DFT results

compound, symmetry, case, functional, remark, result
Ir5ZnAl4, "P4/mmm, #123", "point defect Ge_Al (8-fold site), 1 in 16", PBEsol, -, DOS near EF (about ±0.4 eV) 0.228 states/eV per atom
La5As4S, "I4/mmm, #139", -, TM, doubtful: it includes the strain energy of another functional's geometry, enthalpy of formation -1.76 eV/atom
Mo2AlC(11-20) slab, "R3m, #160", 7.5 Å film, HISS, -, E_vac − EF 3.79 eV
Hf2CSb, R-3m, "B substituting for C, 1 in 7", PBEsol, -, substitutional energy 0.51 eV